First-principles data

At the DFT (PBEsol) level, orthorhombic Li<sub>2</sub>NbSe<sub>2</sub> [Fmm2] shows an average DOS within approximately ±0.4 eV of the Fermi level of 0.616 states/eV per atom and a total energy with respect to the P-4m2 configuration with 67% unlike-atom pairs of -86.52 meV/atom. According to DFT-LDA, orthorhombic Co<sub>3</sub>NiSi<sub>8</sub> [Cmmm] (uniaxial strain ε = -1% along [010]) has an average DOS within approximately ±0.4 eV of the Fermi level of 0.262 states/eV per atom. At the DFT (PBEsol) level, orthorhombic Fe<sub>2</sub>CoNiB<sub>2</sub> [Pma2] shows an average DOS within approximately ±0.4 eV of the Fermi level of 0.915 states/eV per atom, a spin polarization near the Fermi level of -27.91 % and a largest atomic spin magnetic moment of 1.710 Bohr magnetons. At the DFT (PBEsol) level, rhombohedral LiTi<sub>8</sub>O<sub>13</sub> [R-3] (under 4 GPa) shows an average DOS within approximately ±0.4 eV of the Fermi level of 0.288 states/eV per atom. At the DFT (PBE) level, hexagonal CsW<sub>3</sub>O<sub>9</sub> [P6/mmm] (uniaxial strain ε = -0.5% along [0001]) shows an average DOS within approximately ±0.4 eV of the Fermi level of 0.122 states/eV per atom. According to r2SCAN meta-GGA, cubic Co<sub>3</sub>S<sub>4</sub> [Fd-3m] has an average DOS within approximately ±0.4 eV of the Fermi level of 0.651 states/eV per atom. According to DFT (PBE), WMo5N6 [C2/m] (+1.5% shear strain between [100] and [010]) has an average DOS within approximately ±0.4 eV of the Fermi level of 0.485 states/eV per atom, an elastic strain energy of 1.795 meV/atom and a shear stress of 3.818 GPa. At the DFT (PBE) level, HfZr2TiSi4 [Pm] (remark: doubtful: the average over energy may be far from the value at the Fermi level itself, and can even change the other way) shows an average DOS within approximately ±0.4 eV of the Fermi level of 0.351 states/eV per atom. According to r2SCAN meta-GGA, ZrP2 [Pnma] has an average DOS within approximately ±0.4 eV of the Fermi level of 0.146 states/eV per atom. According to PBE+D3(BJ), molybdenum rhenium sulfide (Mo₃ReS₈) [P6̄m2, #187] ((0001) biaxial strain, ε = +2.4%) (remark: doubtful) has an average DOS within approximately ±0.4 eV of the Fermi level of 0.281 states/eV per atom. At the DFT (PBE) level, orthorhombic Ir<sub>2</sub>NiCuAl<sub>8</sub> [C222] shows an average DOS within approximately ±0.4 eV of the Fermi level of 0.439 states/eV per atom. At the DFT (PBE) level, Ti3C2Si [P63/mmc] (-0.8% biaxial strain in the (0001) plane) shows an average DOS within approximately ±0.4 eV of the Fermi level of 0.315 states/eV per atom, an elastic strain energy of 2.496 meV/atom and an average in-plane stress (tensile positive) of -3.278 GPa. According to AM05, monoclinic ordered Zr<sub>0.125</sub>Ti<sub>0.875</sub>N [C2/m] (-0.5% (001) biaxial strain) has an average DOS within approximately ±0.4 eV of the Fermi level of 0.397 states/eV per atom. According to DFT (PBE), trigonal TaNBr [P-3m1] (+1.5% (0001) biaxial strain) has an average DOS within approximately ±0.4 eV of the Fermi level of 0.529 states/eV per atom. At the DFT (PBE) level, Ruddlesden-Popper Sr<sub>3</sub>Fe<sub>2</sub>O<sub>6</sub> (remark: doubtful) shows an average DOS within approximately ±0.4 eV of the Fermi level of 0.337 states/eV per atom and a spin polarization near the Fermi level of -57.68 %. At the r2SCAN meta-GGA level, monoclinic Pt<sub>4</sub>Pd<sub>3</sub>NiSi<sub>8</sub> [Pm] shows an average DOS within approximately ±0.4 eV of the Fermi level of 0.249 states/eV per atom.